DFT results

We ran r2SCAN+rVV10 on the (103) surface of BaTiSb2 (I-42d) (remark: perhaps lowered by a distortion) and found that its surface formation energy is 0.45 J m⁻².

When the Cu2Al2Ge (10-10) surface (P-3m1) is calculated with DFT-r2SCAN, the surface formation energy is 0.61 J m⁻².